Relaxed structures from a DFT study of B on Si's site next to Mg on Si's site in SiC (P63mc)

They can include metastable forms and reference structures, such as a clean host or a free molecule. Learned potentials proposed many of the starting structures, and made any amorphous part.

A periodic cell (BC200MgSi198, charge -1, net moment 2 μB), relaxed in DD-r2SCAN (15.1% exact exchange):
400
Lattice="15.3472 0 0 -7.6736 13.291 0 0 0 20.0951" pbc="T T T"
Si -0.002 0 -0.001
Si 3.068 0 -0.001
Si 6.138 0 -0.001
Si 9.209 0 0
Si 12.278 0 -0.001
Si -1.535 2.658 -0.001
Si 1.534 2.658 0
Si 4.603 2.658 -0.002
Si 7.674 2.658 -0.001
Si 10.743 2.658 -0.001
Si -3.07 5.316 0
Si -0.001 5.316 -0.001
Si 3.069 5.316 -0.001
Si 6.139 5.317 -0.001
Si 9.208 5.316 -0.001
Si -4.605 7.975 -0.002
Si -1.536 7.975 0
Si 1.535 7.975 -0.002
Si 4.604 7.975 -0.001
Si -6.14 10.633 -0.002
Si -3.071 10.633 -0.002
Si -0.001 10.633 -0.001
Si 3.07 10.634 -0.001
Si 6.138 10.634 -0.002
C -0.002 0.001 1.883
C 3.069 0 1.883
C 6.138 0 1.884
C 9.209 0.001 1.884
C 12.278 0 1.884
C -1.535 2.658 1.884
C 1.534 2.658 1.884
C 4.603 2.659 1.882
C 7.674 2.659 1.883
C 10.743 2.658 1.884
C -3.07 5.316 1.884
C 0 5.316 1.883
C 3.07 5.316 1.883
C 6.138 5.317 1.883
C 9.208 5.316 1.883
C -4.605 7.975 1.883
C -1.535 7.975 1.885
C 1.536 7.974 1.881
C 4.605 7.975 1.884
C 7.672 7.974 1.88
C -6.14 10.633 1.882
C -3.071 10.633 1.882
C -0.001 10.633 1.884
C 3.07 10.633 1.883
C 6.137 10.634 1.882
Si -0.001 1.771 2.515
Si 3.069 1.772 2.512
Si 6.138 1.773 2.511
Si 9.208 1.772 2.513
Si 12.277 1.772 2.514
Si -1.535 4.43 2.513
Si 1.535 4.43 2.512
Si 4.604 4.43 2.513
Si 7.673 4.431 2.512
Si 10.742 4.431 2.513
Si -3.071 7.089 2.512
Si 0.001 7.088 2.509
Si 3.07 7.089 2.512
Si 6.139 7.089 2.514
Si 9.206 7.089 2.511
Si -4.604 9.748 2.511
Si -1.538 9.749 2.514
Si 1.536 9.746 2.51
Si 4.605 9.747 2.514
Si 7.671 9.746 2.509
Si -6.141 12.406 2.512
Si -3.071 12.404 2.514
Si 0 12.406 2.512
Si 3.069 12.405 2.513
Si 6.139 12.405 2.514
C 0 1.771 4.405
C 3.069 1.772 4.401
C 6.139 1.775 4.397
C 9.208 1.773 4.403
C 12.278 1.772 4.403
C -1.535 4.431 4.403
C 1.536 4.43 4.401
C 4.605 4.43 4.403
C 7.673 4.431 4.401
C 10.743 4.431 4.403
C -3.072 7.09 4.402
C 0.004 7.088 4.396
C 3.072 7.088 4.402
C 6.14 7.089 4.404
C 9.204 7.088 4.398
C -4.606 9.748 4.399
C -1.539 9.75 4.406
C 1.538 9.745 4.397
C 4.606 9.747 4.403
C 7.668 9.744 4.394
C -6.141 12.405 4.398
C -3.071 12.404 4.405
C 0 12.406 4.399
C 3.069 12.405 4.403
C 6.139 12.405 4.404
Si 3.066 0 5.024
Si 6.138 0.004 5.02
Si 9.207 -0.001 5.026
Si 12.278 -0.001 5.026
Si -1.535 2.658 5.027
Si 1.535 2.658 5.025
Si 4.604 2.657 5.025
Si 7.673 2.659 5.024
Si 10.743 2.659 5.025
Si -3.07 5.318 5.025
Si 0.002 5.317 5.022
Si 3.071 5.316 5.025
Si 6.14 5.317 5.026
Si 9.207 5.318 5.024
Si -1.531 7.973 5.014
Si 1.538 7.975 5.023
Si 4.606 7.975 5.026
Si 7.675 7.977 5.031
Si 10.734 7.976 5.021
Si -3.077 10.635 5.037
Si 0.004 10.631 5.02
Si 3.071 10.632 5.025
Si 6.142 10.633 5.03
Si 9.2 10.629 5.013
Si 7.674 13.287 5.031
C 3.063 0.001 6.904
C 6.137 0.009 6.891
C 9.208 0 6.908
C 12.279 0 6.908
C -1.534 2.658 6.91
C 1.535 2.66 6.906
C 4.604 2.656 6.909
C 7.674 2.661 6.906
C 10.743 2.659 6.908
C -3.07 5.32 6.91
C 0.003 5.316 6.905
C 3.072 5.316 6.908
C 6.141 5.317 6.909
C 9.207 5.318 6.906
C -1.523 7.97 6.889
C 1.539 7.974 6.906
C 4.607 7.975 6.908
C 7.677 7.98 6.915
C 10.727 7.976 6.899
C -3.08 10.638 6.945
C 0.009 10.627 6.891
C 3.075 10.633 6.907
C 6.144 10.634 6.912
C 9.19 10.624 6.874
C 7.675 13.285 6.914
Si 1.531 0.889 7.541
Si 4.601 0.877 7.536
Si 7.672 0.888 7.539
Si 10.744 0.885 7.538
Si 13.816 0.882 7.541
Si 0.001 3.545 7.536
Si 3.07 3.543 7.538
Si 6.139 3.544 7.538
Si 9.208 3.548 7.536
Si 12.278 3.546 7.538
Si -1.531 6.202 7.533
Si 1.538 6.203 7.537
Si 4.607 6.204 7.538
Si 7.676 6.21 7.541
Si 10.738 6.21 7.536
Si -3.068 8.836 7.503
Si 0.004 8.863 7.531
Si 3.074 8.862 7.537
Si 6.142 8.863 7.543
Si -4.664 11.517 7.537
Si -1.509 11.533 7.542
Si 1.539 11.517 7.54
Si 4.613 11.518 7.54
Si 9.204 8.887 7.572
Si 7.689 11.507 7.568
C -3.07 8.621 9.344
C 1.518 0.912 9.427
C 4.591 0.864 9.425
C 7.684 0.91 9.427
C 10.748 0.888 9.427
C 13.82 0.878 9.428
C 0 3.546 9.426
C 3.071 3.546 9.427
C 6.137 3.545 9.428
C 12.279 3.547 9.427
C 9.212 3.553 9.426
C -1.522 6.184 9.424
C 1.54 6.202 9.427
C 4.607 6.204 9.427
C 7.678 6.219 9.429
C 10.732 6.209 9.426
C 0.007 8.862 9.422
C 3.076 8.86 9.426
C 6.139 8.861 9.429
C 1.569 11.516 9.428
C 4.631 11.519 9.427
C -4.976 11.575 9.389
C -1.393 11.596 9.356
C 9.201 8.975 9.465
C 7.746 11.477 9.457
Si 9.211 0 10.045
Si 4.601 2.647 10.048
Si -1.531 2.653 10.047
Si 10.744 2.66 10.048
Si -3.072 5.324 10.049
Si 3.075 5.317 10.048
Si 6.143 5.324 10.048
Si 1.541 7.977 10.047
Si 4.612 7.977 10.048
Si 7.694 8.014 10.049
Si 0.007 10.647 10.04
Si 3.093 10.633 10.049
Mg -3.136 10.663 10.025
Si -1.525 13.284 10.042
Si 4.612 13.289 10.046
Si 7.688 13.259 10.047
Si 3.029 0.001 10.065
Si 1.533 2.668 10.052
Si 7.676 2.667 10.05
Si 0.011 5.311 10.051
Si 9.2 5.323 10.052
Si -1.504 7.955 10.062
Si 10.682 8.004 10.07
Si 6.181 10.631 10.051
B 9.187 10.62 10.077
C 9.204 10.63 11.826
C 0 0.001 11.931
C 3.067 0.001 11.94
C 9.208 0 11.931
C 12.278 0 11.931
C -1.534 2.659 11.931
C 1.535 2.661 11.934
C 4.603 2.656 11.932
C 7.673 2.66 11.934
C 10.743 2.66 11.932
C -3.07 5.32 11.932
C 0.003 5.318 11.934
C 3.071 5.317 11.933
C 6.139 5.318 11.932
C 9.206 5.318 11.935
C -1.533 7.976 11.938
C 1.536 7.975 11.932
C 4.605 7.975 11.932
C 7.672 7.976 11.933
C 10.737 7.977 11.942
C -0.003 10.632 11.931
C 3.074 10.632 11.933
C 6.14 10.632 11.933
C -1.537 13.288 11.932
C -3.085 10.626 12.089
Si 7.7 9.762 12.528
Si -6.14 12.372 12.526
Si 0.002 1.767 12.556
Si 3.068 1.766 12.562
Si 6.138 1.765 12.558
Si 9.207 1.771 12.558
Si 12.278 1.772 12.558
Si -1.535 4.432 12.558
Si 1.536 4.431 12.562
Si 4.606 4.429 12.558
Si 7.673 4.431 12.561
Si 10.742 4.433 12.559
Si -3.074 7.097 12.559
Si 0 7.092 12.564
Si 3.071 7.09 12.559
Si 6.143 7.093 12.557
Si 9.205 7.094 12.562
Si 4.611 9.748 12.558
Si -4.624 9.77 12.553
Si -1.556 9.759 12.572
Si 1.531 9.751 12.557
Si -3.074 12.386 12.573
Si -0.006 12.402 12.557
Si 3.07 12.405 12.557
Si 6.143 12.403 12.554
C 0 1.772 14.449
C 12.277 1.773 14.449
C -1.535 4.431 14.45
C 4.604 4.43 14.45
C 6.138 7.089 14.45
C 7.675 9.75 14.438
C -6.139 12.397 14.438
C 3.069 12.405 14.45
C 6.138 12.406 14.447
C 3.067 1.774 14.452
C 6.139 1.774 14.451
C 9.208 1.772 14.45
C 1.535 4.431 14.453
C 7.673 4.43 14.452
C 10.743 4.431 14.45
C -3.071 7.092 14.453
C 0.001 7.087 14.454
C 3.07 7.089 14.451
C 9.205 7.085 14.453
C -4.63 9.741 14.464
C -1.523 9.739 14.471
C 1.537 9.747 14.451
C 4.605 9.747 14.45
C -3.07 12.422 14.471
C -0.002 12.404 14.453
Si 6.136 0.001 15.075
Si 12.279 -0.001 15.067
Si -1.534 2.658 15.068
Si 1.534 2.657 15.07
Si 4.603 2.657 15.069
Si 7.672 2.658 15.069
Si 10.743 2.659 15.069
Si -3.07 5.32 15.069
Si 0 5.317 15.071
Si 3.07 5.317 15.07
Si 6.138 5.318 15.069
Si 9.207 5.318 15.07
Si -1.534 7.976 15.076
Si 1.535 7.976 15.07
Si 4.605 7.976 15.069
Si 7.674 7.981 15.063
Si 10.736 7.98 15.072
Si -3.077 10.631 15.053
Si 0 10.631 15.075
Si 3.07 10.632 15.068
Si 6.143 10.632 15.062
Si 9.203 10.63 15.073
Si -7.669 13.286 15.061
Si -4.608 13.289 15.069
Si 1.532 13.289 15.069
C 0 0 16.952
C 3.064 0.001 16.958
C 6.141 0.002 16.961
C 9.208 0.001 16.956
C 12.277 0.001 16.954
C -1.535 2.659 16.954
C 1.533 2.658 16.956
C 4.603 2.658 16.956
C 7.673 2.658 16.956
C 10.743 2.658 16.955
C -3.07 5.316 16.956
C -0.001 5.316 16.956
C 3.069 5.317 16.955
C 6.138 5.317 16.955
C 9.208 5.316 16.956
C -1.535 7.972 16.962
C 1.534 7.975 16.956
C 4.604 7.975 16.955
C 7.673 7.976 16.952
C 10.742 7.972 16.959
C -3.072 10.632 16.952
C 0.002 10.634 16.961
C 3.069 10.633 16.955
C 6.139 10.633 16.952
C 9.203 10.635 16.961
Si 1.533 0.885 17.583
Si 4.602 0.884 17.582
Si 7.673 0.886 17.585
Si 10.743 0.886 17.582
Si 13.813 0.886 17.58
Si -0.001 3.544 17.583
Si 3.069 3.544 17.582
Si 6.138 3.544 17.582
Si 9.208 3.544 17.582
Si 12.277 3.544 17.582
Si -1.536 6.202 17.585
Si 1.534 6.203 17.582
Si 4.604 6.203 17.582
Si 7.673 6.204 17.58
Si 10.743 6.203 17.584
Si -3.071 8.863 17.582
Si -0.001 8.861 17.584
Si 3.069 8.862 17.582
Si 6.139 8.862 17.58
Si 9.207 8.862 17.582
Si -4.605 11.518 17.581
Si -1.538 11.518 17.581
Si 1.535 11.52 17.585
Si 4.605 11.519 17.58
Si 7.672 11.52 17.583
C 1.533 0.886 19.475
C 4.603 0.886 19.474
C 7.674 0.886 19.476
C 10.743 0.886 19.474
C 13.812 0.887 19.472
C -0.001 3.544 19.474
C 3.068 3.544 19.474
C 6.138 3.544 19.474
C 9.208 3.544 19.474
C 12.277 3.544 19.474
C -1.535 6.202 19.476
C 1.534 6.202 19.473
C 4.604 6.203 19.474
C 7.673 6.203 19.472
C 10.743 6.202 19.475
C -3.07 8.861 19.474
C 0 8.861 19.475
C 3.07 8.861 19.473
C 6.138 8.861 19.472
C 9.207 8.861 19.474
C -4.605 11.519 19.474
C -1.536 11.519 19.474
C 1.535 11.52 19.476
C 4.604 11.52 19.472
C 7.671 11.52 19.474
Si 7.673 7.975 20.092

A periodic cell (BC200MgSi198, charge -2, net moment 1 μB), relaxed in DD-r2SCAN (15.1% exact exchange):
400
Lattice="15.3472 0 0 -7.6736 13.291 0 0 0 20.0951" pbc="T T T"
Si 0 0 -0.001
Si 3.069 0 -0.001
Si 6.137 0 0
Si 9.208 0.001 0
Si 12.278 0.001 -0.001
Si -1.535 2.658 0.001
Si 1.534 2.657 0.001
Si 4.603 2.657 0
Si 7.674 2.659 0.001
Si 10.743 2.659 0
Si -3.07 5.317 0
Si -0.001 5.316 0
Si 3.069 5.316 -0.001
Si 6.139 5.317 -0.001
Si 9.208 5.317 -0.001
Si -4.605 7.974 0
Si -1.536 7.974 0
Si 1.534 7.975 -0.001
Si 4.605 7.975 -0.001
Si 7.674 7.974 -0.002
Si -6.139 10.633 -0.002
Si -3.071 10.633 -0.001
Si -0.001 10.633 -0.001
Si 3.07 10.633 -0.001
C -0.001 0 1.882
C 3.069 0 1.882
C 6.138 0 1.884
C 9.208 0 1.882
C 12.277 0 1.882
C -1.536 2.658 1.884
C 1.534 2.658 1.885
C 4.603 2.658 1.884
C 7.674 2.659 1.884
C 10.742 2.659 1.884
C -3.07 5.317 1.884
C -0.001 5.317 1.883
C 3.069 5.318 1.881
C 6.139 5.317 1.883
C 9.208 5.317 1.884
C -4.605 7.974 1.883
C -1.536 7.975 1.884
C 1.534 7.975 1.883
C 4.604 7.975 1.883
C 7.673 7.974 1.881
C -6.14 10.633 1.882
C -3.07 10.633 1.883
C 0 10.632 1.882
C 3.069 10.633 1.883
C 6.137 10.632 1.879
Si -0.001 1.771 2.517
Si 3.069 1.769 2.519
Si 6.138 1.772 2.515
Si 9.208 1.772 2.515
Si 12.277 1.772 2.515
Si -1.535 4.43 2.516
Si 1.534 4.431 2.513
Si 4.604 4.431 2.513
Si 7.673 4.431 2.515
Si 10.742 4.431 2.515
Si -3.071 7.089 2.516
Si -0.001 7.089 2.514
Si 3.069 7.089 2.514
Si 6.139 7.089 2.515
Si 9.207 7.09 2.516
Si -4.605 9.747 2.513
Si -1.536 9.748 2.514
Si 1.534 9.747 2.514
Si 4.604 9.747 2.515
Si 7.671 9.746 2.511
Si -6.139 12.406 2.516
Si -3.073 12.406 2.517
Si 0 12.405 2.512
Si 3.069 12.405 2.514
Si 6.138 12.404 2.513
C -0.002 1.77 4.402
C 3.069 1.768 4.407
C 6.139 1.772 4.4
C 9.208 1.772 4.403
C 12.277 1.772 4.403
C -1.536 4.43 4.404
C 1.534 4.433 4.397
C 4.604 4.434 4.398
C 7.673 4.431 4.403
C 10.742 4.431 4.404
C -3.072 7.09 4.405
C -0.001 7.09 4.402
C 3.069 7.09 4.402
C 6.139 7.09 4.403
C 9.207 7.09 4.404
C -4.606 9.746 4.398
C -1.536 9.747 4.402
C 1.534 9.747 4.402
C 4.604 9.748 4.403
C 7.667 9.745 4.394
C -6.14 12.405 4.4
C -3.072 12.405 4.404
C 0.002 12.403 4.396
C 3.069 12.405 4.401
C 6.135 12.402 4.397
Si 9.208 -0.001 5.026
Si -1.533 2.655 5.031
Si 1.534 2.66 5.026
Si 4.602 2.66 5.026
Si 7.671 2.657 5.029
Si 10.743 2.658 5.028
Si -3.07 5.317 5.029
Si 0 5.317 5.027
Si 3.069 5.317 5.026
Si 6.138 5.318 5.028
Si 9.207 5.318 5.029
Si -4.608 7.979 5.034
Si -1.536 7.976 5.027
Si 1.534 7.975 5.027
Si 4.604 7.976 5.028
Si 7.674 7.979 5.032
Si -3.073 10.634 5.028
Si -0.002 10.634 5.027
Si 3.069 10.633 5.028
Si 6.14 10.634 5.033
Si 9.2 10.632 5.017
Si -1.533 13.288 5.025
Si 4.604 13.289 5.027
Si 7.67 13.284 5.031
Si -4.607 13.286 5.051
C 9.21 -0.001 6.905
C -1.534 2.656 6.911
C 1.534 2.668 6.891
C 4.603 2.666 6.893
C 7.672 2.658 6.91
C 10.742 2.659 6.909
C -3.071 5.318 6.91
C -0.001 5.319 6.906
C 3.069 5.319 6.906
C 6.14 5.321 6.907
C 9.207 5.319 6.908
C -1.535 7.975 6.907
C 1.534 7.976 6.908
C 4.604 7.976 6.908
C 7.675 7.98 6.912
C 10.737 7.981 6.915
C -3.074 10.63 6.905
C -0.003 10.634 6.909
C 3.069 10.634 6.909
C 6.142 10.633 6.913
C 9.191 10.624 6.874
C -4.609 13.285 6.941
C -1.527 13.285 6.891
C 4.602 13.289 6.905
C 7.664 13.276 6.897
Si 7.672 0.882 7.544
Si 10.744 0.884 7.539
Si 13.816 0.876 7.547
Si 0.003 3.544 7.544
Si 3.068 3.539 7.537
Si 6.135 3.547 7.544
Si 9.207 3.546 7.54
Si 12.279 3.543 7.541
Si -1.535 6.204 7.539
Si 1.535 6.202 7.538
Si 4.604 6.204 7.539
Si 7.674 6.212 7.541
Si 10.74 6.21 7.542
Si -3.071 8.862 7.543
Si -0.001 8.863 7.539
Si 3.07 8.862 7.538
Si 6.14 8.864 7.544
Si -4.64 11.483 7.54
Si -1.546 11.523 7.538
Si 1.533 11.52 7.539
Si 4.61 11.519 7.542
Si 1.504 0.898 7.557
Si 4.626 0.895 7.556
Si 9.203 8.886 7.57
Si 7.693 11.509 7.574
C 7.709 0.883 9.431
C 10.745 0.886 9.427
C 13.787 0.869 9.431
C 1.369 0.972 9.357
C 4.759 0.965 9.361
C 3.069 3.543 9.423
C 12.276 3.548 9.428
C -0.014 3.574 9.429
C 6.154 3.578 9.43
C 9.212 3.551 9.428
C -1.537 6.209 9.427
C 1.535 6.206 9.427
C 4.604 6.208 9.427
C 7.684 6.228 9.427
C 10.738 6.219 9.428
C -3.057 8.842 9.429
C 0.002 8.863 9.428
C 3.071 8.862 9.427
C 6.137 8.863 9.429
C -4.741 11.176 9.391
C -1.556 11.522 9.427
C 1.535 11.518 9.428
C 4.617 11.516 9.428
C 9.203 8.947 9.457
C 7.766 11.465 9.462
Si 6.142 0.024 10.036
Si 9.219 0.002 10.048
Si -1.53 2.648 10.042
Si 1.517 2.643 10.032
Si 4.619 2.646 10.033
Si 7.674 2.66 10.043
Si 10.744 2.659 10.045
Si -3.074 5.325 10.046
Si -0.005 5.323 10.048
Si 3.071 5.308 10.044
Si 6.15 5.335 10.047
Si 9.208 5.327 10.045
Si 1.537 7.977 10.047
Si 4.61 7.979 10.046
Si 7.692 8.015 10.048
Si 10.719 8.011 10.046
Si -0.012 10.638 10.047
Si 3.079 10.634 10.046
Si 6.188 10.642 10.044
Si -7.66 13.271 10.032
Mg -4.625 13.27 10.022
Si 4.601 13.289 10.047
Si -1.531 7.973 10.05
Si -3.092 10.612 10.066
B 9.185 10.627 10.067
C 9.205 10.634 11.824
C 6.142 0 11.934
C 9.212 -0.001 11.935
C -1.533 2.657 11.931
C 1.536 2.656 11.93
C 4.604 2.657 11.931
C 7.674 2.659 11.932
C 10.744 2.659 11.932
C -3.069 5.319 11.931
C 0.001 5.319 11.934
C 3.07 5.316 11.931
C 6.14 5.322 11.933
C 9.209 5.319 11.931
C -4.604 7.978 11.931
C -1.532 7.975 11.935
C 1.536 7.975 11.932
C 4.604 7.976 11.932
C 7.673 7.979 11.932
C -3.067 10.633 11.942
C -0.001 10.634 11.933
C 3.071 10.633 11.932
C 6.14 10.634 11.931
C -7.673 13.29 11.931
C 4.603 13.289 11.934
C -4.601 13.278 12.1
Si -4.634 9.769 12.523
Si 7.703 9.768 12.523
Si -6.124 12.386 12.538
Si 3.069 1.744 12.564
Si 0.009 1.762 12.55
Si 6.133 1.769 12.554
Si 9.207 1.772 12.556
Si 12.281 1.77 12.555
Si -1.533 4.428 12.554
Si 1.537 4.419 12.553
Si 4.605 4.422 12.552
Si 7.673 4.432 12.555
Si 10.743 4.432 12.555
Si -3.073 7.095 12.554
Si 0.001 7.088 12.56
Si 3.072 7.087 12.556
Si 6.144 7.095 12.555
Si 9.208 7.097 12.552
Si 1.535 9.749 12.556
Si -1.541 9.75 12.56
Si 4.613 9.75 12.553
Si -3.084 12.415 12.574
Si -0.005 12.41 12.556
Si 3.072 12.406 12.56
Si 6.15 12.407 12.551
C 12.278 1.773 14.45
C -1.535 4.43 14.449
C 4.606 4.433 14.45
C 7.674 4.431 14.45
C 10.743 4.431 14.449
C -3.07 7.09 14.449
C 3.07 7.089 14.45
C 6.139 7.09 14.45
C 9.209 7.089 14.447
C 1.536 9.747 14.45
C 4.605 9.747 14.449
C 7.678 9.748 14.436
C -4.61 9.753 14.438
C 6.135 12.405 14.449
C 0.002 1.771 14.452
C 3.07 1.789 14.47
C 6.138 1.771 14.454
C 9.209 1.773 14.451
C 1.534 4.432 14.45
C 0.001 7.089 14.452
C -1.533 9.744 14.453
C -6.157 12.388 14.46
C -3.048 12.394 14.476
C 0.004 12.405 14.453
C 3.07 12.405 14.453
Si -4.608 13.286 15.044
Si 9.209 -0.001 15.068
Si 12.28 -0.001 15.066
Si -1.53 2.656 15.066
Si 1.537 2.658 15.071
Si 4.601 2.659 15.072
Si 7.671 2.657 15.067
Si 10.744 2.658 15.067
Si -3.069 5.318 15.066
Si 0.001 5.315 15.067
Si 3.07 5.315 15.066
Si 6.138 5.318 15.065
Si 9.208 5.319 15.065
Si -4.606 7.984 15.059
Si -1.535 7.975 15.068
Si 1.536 7.975 15.067
Si 4.605 7.976 15.066
Si 7.675 7.982 15.059
Si -3.071 10.632 15.068
Si -0.001 10.633 15.068
Si 3.072 10.632 15.067
Si 6.145 10.633 15.058
Si 9.204 10.634 15.068
Si -1.533 13.288 15.075
Si 7.676 13.284 15.066
C 3.068 -0.001 16.95
C 6.143 0.002 16.963
C 9.209 0.001 16.956
C 12.278 0.001 16.955
C 15.345 0.001 16.958
C -1.535 2.659 16.955
C 1.532 2.66 16.961
C 4.607 2.66 16.961
C 7.675 2.659 16.956
C 10.743 2.659 16.955
C -3.07 5.317 16.954
C -0.001 5.316 16.955
C 3.07 5.316 16.955
C 6.139 5.317 16.954
C 9.209 5.317 16.953
C -4.604 7.975 16.951
C -1.535 7.974 16.956
C 1.535 7.975 16.955
C 4.604 7.975 16.954
C 7.674 7.976 16.951
C -3.071 10.628 16.959
C 0 10.633 16.956
C 3.07 10.633 16.955
C 6.14 10.632 16.951
C 9.208 10.629 16.959
Si 1.536 0.884 17.579
Si 4.601 0.885 17.58
Si 7.674 0.887 17.585
Si 10.744 0.886 17.581
Si 13.814 0.886 17.582
Si 0 3.543 17.584
Si 3.069 3.543 17.583
Si 6.139 3.544 17.584
Si 9.208 3.545 17.581
Si 12.278 3.545 17.581
Si -1.535 6.202 17.582
Si 1.535 6.202 17.581
Si 4.604 6.202 17.58
Si 7.674 6.204 17.579
Si 10.743 6.204 17.579
Si -3.071 8.86 17.583
Si -0.001 8.861 17.582
Si 3.07 8.861 17.581
Si 6.14 8.862 17.578
Si 9.209 8.861 17.581
Si -4.605 11.52 17.579
Si -1.537 11.519 17.582
Si 1.535 11.519 17.582
Si 4.606 11.519 17.579
Si 7.675 11.519 17.58
C 1.534 0.886 19.474
C 4.603 0.886 19.474
C 7.674 0.887 19.476
C 10.743 0.887 19.473
C 13.811 0.887 19.474
C -0.001 3.545 19.476
C 3.069 3.545 19.475
C 6.139 3.545 19.476
C 9.208 3.545 19.474
C 12.277 3.545 19.474
C -1.535 6.202 19.474
C 1.534 6.203 19.473
C 4.604 6.203 19.473
C 7.674 6.203 19.471
C 10.743 6.203 19.472
C -3.07 8.859 19.475
C -0.001 8.86 19.473
C 3.069 8.861 19.473
C 6.139 8.86 19.471
C 9.208 8.859 19.474
C -4.605 11.519 19.473
C -1.535 11.518 19.474
C 1.535 11.519 19.474
C 4.604 11.519 19.471
C 7.673 11.519 19.473
Si 6.139 10.633 20.092
